Computed values

Within r2SCAN+rVV10, K4BaV2S8 [Ibam, #72] is found to have a single-axis rms displacement u_rms (K, 0 K) of 0.070 angstrom, a single-axis rms displacement u_rms (Ba, 0 K) of 0.041 angstrom, a single-axis rms displacement u_rms (V, 0 K) of 0.045 angstrom and a single-axis rms displacement u_rms (S, 0 K) of 0.063 angstrom.
Within r2SCAN+U, chromium(III) metaphosphate [P2_1/c, #14] (at 300 kelvin) is found to have an intragranular κ_lat along the a axis (grain size 100 nm) of 1.6 W/(m·K), a b-axis κph within one 100 nm crystallite of 1.4 W/(m·K) and a lattice thermal conductivity κL of an individual 100 nm crystallite along the c axis of 1.9 W/(m·K).
CaHfSi2O7 [C2] was studied in r2SCAN, where its F_vib including zero-point energy at 50 K equals 85 meV/atom, its F_vib including zero-point energy at 100 K equals 84 meV/atom, its F_vib including zero-point energy at 200 K equals 77 meV/atom, its F_vib including zero-point energy at 298 K equals 63 meV/atom, its F_vib including zero-point energy at 600 K equals -12 meV/atom and its F_vib including zero-point energy at 1000 K equals -163 meV/atom.
Within r2SCAN+SOC, electron transport in half-Heusler yttrium platinum antimonide (remark: The undoped crystal's own electrons and holes change the coefficient by 10 μV/K or more up to 10¹⁸ per cm³ at 600 K and up to 10¹⁹ at 900 K, and the second set's often at heavier doping and lower temperature too. Those values, of which some even have their sign reversed, hang on the gap, and on giving electrons and holes the same relaxation time. HSE06 gives these bands a gap of 0.58 eV) is found to have a thermoelectric power (TEP) at 600 K with doping of 1e+18 per cubic centimetre of -200 μV K⁻¹, a thermoelectric power (TEP) at 600 K with doping of 1e+19 per cubic centimetre of -310 μV K⁻¹, a thermoelectric power (TEP) at 600 K with doping of 1e+20 per cubic centimetre of -250 μV K⁻¹ and a thermoelectric power (TEP) at 600 K with doping of 1e+21 per cubic centimetre of -131 μV K⁻¹.
Within HSE06+SOC, positive charge carriers (holes) in y-YPS (remark: The holes are so heavy that they may hop rather than move in bands, which the calculation assumes) is found to have a thermoelectric power (TEP) at 900 K with doping of 1e+18 per cubic centimetre of 822 μV K⁻¹, a thermoelectric power (TEP) at 900 K with doping of 1e+19 per cubic centimetre of 624 μV K⁻¹, a thermoelectric power (TEP) at 900 K with doping of 1e+20 per cubic centimetre of 426 μV K⁻¹ and a thermoelectric power (TEP) at 900 K with doping of 1e+21 per cubic centimetre of 228 μV K⁻¹.
Within r2SCAN+SOC, positive charge carriers (holes) in W2MoSe4S2 [P3m1, #156] (remark: The undoped crystal's own electrons and holes change the coefficient by 10 μV/K or more up to 10¹⁸ per cm³ at 600 K and up to 10¹⁹ at 900 K, and the second set's often at heavier doping and lower temperature too. Those values, of which some even have their sign reversed, hang on the gap, and on giving electrons and holes the same relaxation time. r2SCAN usually makes a gap too narrow. HSE06 gives these bands a gap of 0.84 eV) is found to have a thermoelectric power (TEP) at 900 K with doping of 1e+18 per cubic centimetre of -20 μV K⁻¹, a thermoelectric power (TEP) at 900 K with doping of 1e+19 per cubic centimetre of 352 μV K⁻¹, a thermoelectric power (TEP) at 900 K with doping of 1e+20 per cubic centimetre of 226 μV K⁻¹ and a thermoelectric power (TEP) at 900 K with doping of 1e+21 per cubic centimetre of 101 μV K⁻¹.
Within r2SCAN, Pt5Se4 [P2_1/c, #14] (at 600 kelvin) is found to have a 50% thermal conductivity accumulation frequency at 100 nm grain size of 57 1/cm and a 90% thermal conductivity accumulation frequency at 100 nm grain size of 113 1/cm.
Within r2SCAN+rVV10, SnSbBS4 [P2_1, #4] is found to have an atomic volume of 23.4 Å3/atom.